Calculated properties

Task: estimate the DFT (LDA) result for wurtzite-phase AlN (uniform switching path through layered-hexagonal, (0001) film, ε_biax = -3%) (remark: not checked against measurements).
Answer: switching barrier 685.1 meV per formula unit

Q: What does DFT (LDA) give for wurtzite Al0.67Sc0.33N doped with 33.3% Ga on the cation sites (zero stress, single Sc16Al16Ga16N48 SQS, homogeneous polarization switching via the nonpolar h-BN-like phase) (remark: not checked against measurements)?
A: The switching barrier is 116.5 meV per formula unit and the energy of the reversed state relative to the start, with the dopants left in place is 0.6 meV per formula unit.

Task: estimate the DFT-r2SCAN result for wurtzite GaN with Sc on 50% of the cation sites ((0001) film at 0% biaxial strain, one quasi-random Ga24Sc24N48 cell, uniform polarization reversal through the layered hexagonal structure) (remark: not checked against measurements).
Answer: switching barrier 188.7 meV per formula unit and energy of the reversed state relative to the start, with the dopants left in place 1.7 meV per formula unit

Q: What does DFT-r2SCAN give for ferroelectric Pca21-phase HfO2 with uncompensated V_O (1.56% of O sites) ((001) film at +2% biaxial strain, Hf32O63 cell, uniform polarization reversal with the polar and spacer layers swapping roles) (remark: not checked against measurements)?
A: The switching barrier is 23.8 meV per formula unit, the energy of the reversed state relative to the start, with the dopants left in place is 9.9 meV per formula unit and the spontaneous polarization (half the charge switched along c) is 44.3 μC/cm².

Q: What does DFT (LDA) give for wurtzite Al0.75Sc0.25N with Hf on 6.25% of the cation sites and compensating vacancies on 2.08% of the cation sites (stress-free, one quasi-random Al32Sc12Hf3N48 cell, lowest unconstrained path found for polarization reversal in 48 formula units) (remark: not checked against measurements)?
A: The switching barrier is 45.9 meV per formula unit.

Task: estimate the DFT-PBEsol result for polar orthorhombic (Pca21) ZrO2 with Ti on 6.25% of the cation sites ((111) film at -2% biaxial strain, one quasi-random Zr30Ti2O64 cell, lowest unconstrained path found for polarization reversal in 32 formula units) (remark: not checked against measurements).
Answer: switching barrier 19.1 meV per formula unit

Q: What does DFT (LDA) give for polar orthorhombic (Pca21) ZrO2 ((111) film at +2% biaxial strain, uniform polarization reversal through the tetragonal structure) (remark: not checked against measurements)?
A: The switching barrier is 28.4 meV per formula unit and the spontaneous polarization (half the charge switched along c) is 51.2 μC/cm².

Task: estimate the HSE06 on r2SCAN+rVV10 geometries result for polar orthorhombic (Pca21) HfO2 ((101)-oriented film under -1% epitaxial (biaxial) strain, coherent switching in which polar and spacer layers interchange) (remark: not checked against measurements; may be too low, as this method's own top may lie elsewhere).
Answer: switching barrier 31.4 meV per formula unit

Q: What does r2SCAN+rVV10 give for wurtzite ZnO doped with 50% Mg on the cation sites, with the dopants aligned in continuous columns along the c axis (mechanically free, Zn24Mg24O48 cell, lowest of the unconstrained pathways found for reversing the polarization of 48 formula units) (remark: not checked against measurements; its saddle is one of uniform reversal)?
A: The switching barrier is 37.6 meV per formula unit.

Task: estimate the r2SCAN+rVV10 result for In,Ta-codoped polar orthorhombic Hf0.5Zr0.5O2 (Pca2₁) with 3.12% In and 3.12% Ta on the cation sites (no applied stress, one quasirandom Hf15Zr15InTaO64 supercell, single-domain homogeneous reversal, Pbcm-mediated, O crossing from one side of the cation planes to the other) (remark: not checked against measurements).
Answer: switching barrier 147.8 meV per formula unit, energy of the reversed state relative to the start, with the dopants left in place 0.3 meV per formula unit and spontaneous polarization (half the charge switched along c) 67.6 μC/cm²

Q: What does DFT-r2SCAN give for titanium-doped Hf0.5Zr0.5O2 in the polar Pca2_1 phase, Ti on 6.25% of cation sites ((001) film, biaxial strain ε = 0%, one Hf15Zr15Ti2O64 quasirandom cell, lowest-lying unconstrained +P to −P path found, 32 f.u.) (remark: not checked against measurements)?
A: The switching barrier is 35.2 meV per formula unit.

Task: estimate the HSE06 on r2SCAN+rVV10 geometries result for cation–anion codoped Pca2₁ Hf0.5Zr0.5O2 (Nb on 6.25% of cation sites, N on 3.12% of anion sites) (fully relaxed, one Hf15Zr15Nb2O62N2 SQS, uniform switching through the tetragonal P4_2/nmc structure) (remark: not checked against measurements).
Answer: switching barrier 49.4 meV per formula unit

Task: estimate the DFT-r2SCAN result for wurtzite Al0.75Sc0.25N doped with 12.5% B on the cation sites (cell relaxed to zero stress, single Al30Sc12B6N48 SQS, lowest-energy polarization inversion path found with no imposed uniformity, 48 f.u.) (remark: not checked against measurements).
Answer: switching barrier 44.6 meV per formula unit

Task: estimate the DFT-r2SCAN result for Ba-doped polar orthorhombic HfO2 (Pca2₁) with Ba on 3.12% of cation sites and charge-compensating vacancies on 1.56% of O sites (biaxially strained (0%) (001) film, single Hf31BaO63 SQS, coherent polarization reversal, O-crossing path through Pbcm (cation planes traversed)) (remark: not checked against measurements).
Answer: switching barrier 172.1 meV per formula unit, energy of the reversed state relative to the start, with the dopants left in place -0.1 meV per formula unit and spontaneous polarization (half the charge switched along c) 66.3 μC/cm²

Q: What does DFT-r2SCAN give for wurtzite-type AlN substituted with zinc on 18.8% of the cation sites and compensating nitrogen vacancies on 6.25% of the nitrogen sites (zero stress, single Al39Zn9N45 SQS, homogeneous polarization switching via the nonpolar h-BN-like phase) (remark: not checked against measurements)?
A: The switching barrier is 185.7 meV per formula unit and the energy of the reversed state relative to the start, with the dopants left in place is 19.7 meV per formula unit.

Q: What does DFT-PBEsol give for vacancy-compensated Sr-doped Pca2₁ HfO2 (Sr on 6.25% of cation sites, vacancies on 3.12% of O sites) with the dopants filling adjacent cation planes normal to b in turn (unclamped Hf30Sr2O62 supercell, homogeneous polarization inversion via centrosymmetric Pbcm, O shifting across the cation planes) (remark: not checked against measurements)?
A: The switching barrier is 199.7 meV per formula unit, the energy of the reversed state relative to the start, with the dopants left in place is -0.1 meV per formula unit and the spontaneous polarization (half the charge switched along c) is 64.7 μC/cm².